DFT results

Q: What does DFT (PBE) give for Cu2NiO4 (Imma) (remark: doubtful: the cell and its end members may not have kept one structure)?
A: The ΔE_mix vs. Fd-3m Ni3O4 and Fd-3m Cu3O4 is -72.77 meV/atom.